Calculated properties

Formula & System & Method & Remark & Result \\
\hline
CH$_3$CH* → CH$_3$C* + H* on Ru(10-15) & - & RPBE//rev-vdW-DF2 & not checked against measurements & reaction energy for separately adsorbed reactants and products -0.31 eV \\
Mo (110), bare & reaction Ta(NMe2)5 → TaC8H23N4* + C2H6N* + H* (in which further bonds part too; Ta(NMe2)5 = pentakis(dimethylamido)tantalum), 1.12 nm² cell & optB88-vdW//r2SCAN+rVV10 & not checked against measurements; other bonds change too & energy of the adsorbed products relative to the separated reactants, with surface annealing -4.08 eV \\
the reaction Rh(acac)(cod)* → Rh(cyclo[CH2CH2CHCHCH2CHCHCH])(acac)* + H* on Rh(111) & acac: acetylacetonate, cod: 1,5-cyclooctadiene & r2SCAN+rVV10//rev-vdW-DF2 & this method puts whole depositions too far uphill; the slab's lower magnetic state isn't used & reaction energy for separately adsorbed reactants and products -0.43 eV \\
the reaction SiBr3Cl* → SiBr2Cl* + Br* on Si-terminated tetragonal MoSi2(112) & - & r2SCAN+rVV10//rev-vdW-DF2 & not checked against measurements & reaction energy for separately adsorbed reactants and products -1.67 eV \\
the reaction CH3CH(CH3)OH* → CH3CH(CH3)O* + H* on N/Ti-terminated TiN(100) & - & RPBE//rev-vdW-DF2 & not checked against measurements & reaction energy for separately adsorbed reactants and products -0.25 eV \\
W (110), bare & reaction HexSH → C6H13S* + H* (by S-H scission; HexSH = hexanethiol), 1.13 nm² cell & RPBE//r2SCAN+rVV10 & not checked against measurements & reaction energy before product desorption, relative to the separated reactants -2.11 eV \\
the reaction CH3NC(CH3)(O)NCH3* → Me-amd* + O* on Ni(111) & Me-amd: N,N'-dimethylacetamidinate & RPBE//rev-vdW-DF2 & not checked against measurements & reaction energy for separately adsorbed reactants and products -1.43 eV \\
α-cristobalite SiO2(101) with 4.9 single silanols per nm² & reaction C3H9OSi* + H* → C3H10OSi at a full inhibitor layer of (dimethylamino)trimethylsilane (bound by SiMe3(NMe2) + H* → SiC3H9* + C2H7N; 2.5 per nm²), 1.63 nm² cell & r2SCAN+rVV10 & this method missed its lab check on layers' densities and losses & E$_{rxn}$, separated final state 5.28 eV \\